formula; space group; theory; E_f [eV/atom]
Ca₄AsTe₂Cl; #139; PET-MAD-S 1.6 (machine-learned potential); -1.92
Ti₂NbAl₉; #69; BEEF-vdW; -0.42